Calculated properties

MnAsO₄ (P2₁/c); DFT-r2SCAN; formation energy: -1.61 eV/atom
Ta₂TbB₆ (P6/mmm); DFT-PBE; formation energy: -0.66 eV/atom
CrMgAs (P4/nmm); r2SCAN+rVV10; formation energy: -0.46 eV/atom
Rb3LuCl6 (Fm-3m); DFT-PBE; formation energy: -2.12 eV/atom
ScLiO₂ (I4₁/amd); r2SCANh; formation energy: -3.28 eV/atom
SnPd₂Gd₂ (P4/mbm); DFT-r2SCAN; formation energy: -0.92 eV/atom
NH4PCl4 (P-1); r2SCAN+D4; formation energy: -0.73 eV/atom
In₄PtCa (Cmcm); DFT-r2SCAN; formation energy: -0.59 eV/atom